First-principles data

iron(III) sulfate fluoride (P-1, triclinic) by r2SCAN+U → nearest-neighbour S–O distance 1.47 angstrom, nearest-neighbour Fe–F distance 1.93 angstrom
scandium indium oxide (Sc3InO) (Pmmm, orthorhombic) by r²SCAN → nearest-neighbour Sc–O distance 2.15 angstrom, nearest-neighbour Sc–In distance 3.13 angstrom